Calculated properties

When the (130) surface of BaGa2O4 (Cmc21) (ending in O (out of GaO) over Ga (out of GaO) and Ba) is calculated with DFT-r2SCAN, the displacement of surface oxygen atoms away from the middle of the slab is -0.91 Å.
We ran DFT-r2SCAN on the (001) surface of Ba2La(CO3)3F (P21/m) (ending in O over C) and found that its displacement of surface oxygen atoms away from the middle of the slab is -0.35 Å.
When the (105) surface plane of Ba3Sn2 (P4_32_12) (BaSn-terminated, with Ba2Sn beneath) is calculated with DFT-r2SCAN, the displacement of surface tin atoms away from the middle of the slab is -0.37 Å and the displacement of surface barium atoms away from the middle of the slab is 0.12 Å.
When the (10-1) surface of CaFeO2Cl (C2/m) (ending in Cl over FeO2) is calculated with r2SCAN+U, the displacement of surface chlorine atoms away from the middle of the slab is -0.12 Å.
When the (011) surface plane of KPr(SO4)2 (P-1) (K-terminated, with O beneath) is calculated with DFT-r2SCAN, the displacement of surface potassium atoms away from the middle of the slab is -0.13 Å.
When the (111) surface plane of CuPO3F (P-1) (OF-terminated, with Cu beneath) is calculated with DFT-r2SCAN, the displacement of surface oxygen atoms away from the middle of the slab is -0.18 Å and the displacement of surface fluorine atoms away from the middle of the slab is 0.32 Å.
When the (11-3) surface plane of La2MgIrO6 (P2_1/c) (O-terminated, with 3 O beneath) is calculated with DFT-r2SCAN, the displacement of surface oxygen atoms away from the middle of the slab is -0.21 Å.
We ran r2SCAN+rVV10 on the (100) surface plane of GeSiS3 (P2_1/c) (S-terminated, with Si beneath) and found that its displacement of surface sulfur atoms away from the middle of the slab is 0.02 Å.
We ran DFT-r2SCAN on the (100) surface plane of cubic Zr2C (Fd-3m) (Zr2C-terminated, with Zr2C beneath) and found that its displacement of surface carbon atoms away from the middle of the slab is 0.02 Å.
We ran DFT-r2SCAN on the (110) surface plane of Co8RuS8 (Fm-3m) (terminated by a half-occupied layer of Co4S4, with Co4RuS4 and Co4S4 beneath) and found that its displacement of surface cobalt atoms away from the middle of the slab is -0.03 Å and its displacement of surface sulfur atoms away from the middle of the slab is 0.07 Å.
We ran r2SCAN+rVV10 on the (011) surface plane of SrLaAgSeS2 (Cmcm) (Ag-terminated, with S beneath) and found that its displacement of surface silver atoms away from the middle of the slab is 0.01 Å.
When the (10-11) surface of BaScPd2Ga2 (P-3m1) (ending in half a plane of Sc over Pd) is calculated with DFT-r2SCAN, the displacement of surface scandium atoms away from the middle of the slab is -0.32 Å.
We ran DFT-r2SCAN on the (14-50) surface plane of La6BiO12 (R-3) (terminated by 2 O, with La6BiO8 beneath) and found that its displacement of surface oxygen atoms away from the middle of the slab is -0.18 Å.
We ran DFT-r2SCAN on the (11-2) surface plane of RbGaCr2O8 (C2/m) (O-terminated, with O and 2 O beneath) and found that its displacement of surface oxygen atoms away from the middle of the slab is -0.01 Å.
We ran r2SCAN+rVV10 on the (011) surface plane of orthorhombic SnSe (Pnma) (Se-terminated, with Sn beneath) and found that its displacement of surface selenium atoms away from the middle of the slab is -0.21 Å.
We ran DFT-r2SCAN on the (110) surface plane of PuPt (Cmcm) (Pu-terminated, with Pt beneath) and found that its displacement of surface plutonium atoms away from the middle of the slab is -0.14 Å.
When the (101) surface plane of NdNi2As2 (I4/mmm) (As-terminated, with Ni beneath) is calculated with DFT-r2SCAN, the displacement of surface arsenic atoms away from the middle of the slab is 0.03 Å.
We ran r2SCAN+rVV10 on the (001) surface plane of BaGa2Se4 (Cccm) (terminated by a half-occupied layer of Ba, with Se beneath) and found that its displacement of surface barium atoms away from the middle of the slab is -0.54 Å.
When the (001) surface of Sc2Nb3Si4 (Pnma) (ending in Sc2Nb2 over Si) is calculated with DFT-r2SCAN, the displacement of surface niobium atoms away from the middle of the slab is -0.15 Å and the displacement of surface scandium atoms away from the middle of the slab is -0.24 Å.
When the (001) surface of BiSb3S6 (P21/m) (ending in S over S and Sb) is calculated with r2SCAN+rVV10, the displacement of surface sulfur atoms away from the middle of the slab is 0.00 Å.
When the (110) surface of ZnCN2 (I-42d) (ending in N over C) is calculated with DFT-r2SCAN, the displacement of surface nitrogen atoms away from the middle of the slab is -0.08 Å.
When the (100) surface of Cr (Pm-3n) (ending in half a plane of Cr over 3 Cr) is calculated with DFT-r2SCAN, the displacement of surface chromium atoms away from the middle of the slab is -0.17 Å.
When the (110) surface plane of C15 LaRh2 (Fd-3m) (terminated by a half-occupied layer of Rh, with LaRh beneath) is calculated with DFT-r2SCAN, the displacement of surface rhodium atoms away from the middle of the slab is -0.21 Å.
We ran r2SCAN+rVV10 on the (100) surface plane of SrSnS2 (P2_1/c) (S-terminated, with Sn and S beneath) and found that its displacement of surface sulfur atoms away from the middle of the slab is -0.08 Å.